- ordered Li2S0.5Se0.5(11-20) surface (space group R-3m, #166), 10.4 Å film: PBE+D4 EA 2.17 eV
- rutile MgF2(1 0 1) surface, 10.3 Å film: DFT (PBE) EA 2.40 eV